Computed values

| crystal | symmetry | case | theory | remark | result |
|---|---|---|---|---|---|
| the aqueous cleavage of the Ti-N bond of TiF3-NHTi(OH)3 (a cluster model of the oxidised surface of a nitride of Ti) by water | - | 3 further explicit waters, in pure water, hydrolysis | ωB97M-V/SMD//B3LYP-D4 | this method missed its lab check; the metal has fewer neighbors than in many solids, so may react far more easily than its film; the metal may hold too few waters; ωB97M-V's barriers on metals are below measured ones; forms with a further bridge, which can be much lower, were left out | Gibbs free energy barrier at 25 °C (largest rise from the reactants or any preceding minimum) 30.3 kJ/mol; log10(k_Eyring/s⁻¹) per bond at 25 °C in pure water 7.5 |
| Ga2O3 in the amorphous phase | - | O atom (of a hydroxyl; neighbours Ga at 1.90 Å (which has 5 O), Ga at 2.10 Å (6 O); H at 0.973 Å; 0.97 Å from the defect) at interstitial H (charge +1; as a hydroxyl; nearest metals Ga at 2.3 Å, Ga at 2.6 Å, Ga at 2.7 Å, Ga at 2.7 Å and Ga at 2.9 Å) | LAK on r2SCAN geometries | such values missed their lab check; a learned potential made the glass | ¹⁷O QCC (C_Q) -6.40 MHz; electric field gradient asymmetry parameter 0.66 |
| reaction SiH2I2* → SiHI2* + H* on Si-terminated IrSi(011) (axes b < a < c) precovered with 2.5 CH2CHCH2 per nm² | - | periodic surface cell of 1.57 square nanometres | harmonic transition-state theory on r2SCAN+rVV10//rev-vdW-DF2 | the same calculation in rev-vdW-DF2 missed its lab check on clean surfaces' barriers; it may split as it lands | decadic logarithm of the forward rate coefficient in s⁻¹ at 200 °C 9.2; decadic logarithm of the forward rate coefficient in s⁻¹ at 300 °C 9.7; decadic logarithm of the forward rate coefficient in s⁻¹ at 400 °C 10.0 |
| 4H-SiC | P63mc | B_Si–S_C complex, 4H polytype, charge 0, spin 1/2, on the hexagonal site of C and the hexagonal site of Si, about Cs symmetry, nucleus: Si with 3 C at 1.83 to 1.84 Å and 1 S at 2.23 Å, with the most spin | HSE06 | the cell is far too small for this state; sensitive to the k-mesh | atomic spin population (Voronoi partitioning) 0.127 electrons; site-projected net spin of s character (PAW sphere) 0.004 electrons; l = 1 component of the spin population in the atom's PAW sphere 0.043 electrons; integrated d spin density inside the atomic PAW sphere 0.009 electrons |
| wurtzite AlN | - | B_Al–C_N complex, charge +2, spin 1/2, about Cs symmetry, nucleus: N with 1 B at 1.51 Å and 3 Al at 1.92 to 2.00 Å, 2.57 Å from the atom with the most spin, mean of 2 alike | DD-PBE0 on HSE06 geometries | the sign means little, as η is near 1 | ¹⁴N nuclear quadrupole coupling constant -1.21 MHz |
| Si on C's site near the interface of nitrided SiO2 on the polar faces of 4H-SiC | - | 3.1 Å into the 4H-SiC from interface 2, the C face, (000-1), of 4H-SiC against nitrided SiO2, at a site bonded to 4 Si | HISS | one site in one model; a metastable level in HSE06; includes a wider rearrangement of the stack; not converged with the cell's size; a broken-symmetry spin state; the same calculation in HSE06 missed its lab check | trap energy ET − EV for the +3/+2 transition, with EV of 4H-SiC 0.57 eV |
| O3 on hydroxylated α-Al2O3 (0001) with 5.1 on-top OH and 5.1 bridging OH groups per nm² | - | 0.73 intact molecules per nm² | ωB97M-V//r2SCAN+rVV10 | not checked against measurements; a bond of the surface opens | adsorbate binding energy Eb (more negative = stronger binding) -0.02 eV |
| m-HfO2 | - | S_O–Sc_Hf complex, charge +3, at a 3-fold site of O, C1 symmetry, atom: the defect's S, with 2 O, 1 Sc and 4 Hf as neighbours | RPBE at r2SCAN's lattice | - | Einstein wavenumber ν̃_E in the stiffest direction with the remaining atoms held fixed 469 cm-1 |
| adsorbed AlH(CH3)2 splitting into adsorbed AlH(CH3) and adsorbed CH3 on the Al-terminated (100) facet of RuAl, precovered with 6.5 CH3 nm⁻² | - | periodic surface cell of 1.07 square nanometres | r2SCAN+rVV10//rev-vdW-DF2 | this method puts whole depositions too far uphill; the layer rearranges into a higher form than its reference, and a lower one may exist | ΔrE for separately adsorbed species 0.77 eV |
| rutile TiO2 | P42/mnm | Zn on Ti's site, net spin 1 μB at charge -1 and 0 μB at charge -2 | HISS | one charge is never the lowest (negative U); depends on the cell's size; such barriers missed their lab check, and real ones can be far lower | height of the crossing point above the initial-state minimum in the configuration coordinate diagram, electron capture at q = -1 0.55 eV |
| Cu | Fm-3m | atomic iodine adsorbed on the (111) surface, unreconstructed vicinal (557), A steps (close-packed, square microfacet), 12.4 Å terraces, I at the step, one per 7.6 Å of step, bonded to 1 step-foot, 1 step-edge and 2 terrace Cu | PBEsol | not checked against measurements; on a coarse k-mesh; may be a saddle | energy relative to the most stable step site 0.23 eV |
| HfC | Fm-3m | Ru diffusion by exchange with a vacancy, occupying the Hf lattice site, associated with a missing Hf atom | optB86b-vdW on r2SCAN geometries | not checked against measurements; a lower path may be missing; activation energies built on it missed their lab check | barrier to long-range 3D migration 4.35 eV; maximum saddle-point energy of the dopant-moving jumps, with the lowest dopant–vacancy pair as zero 3.51 eV |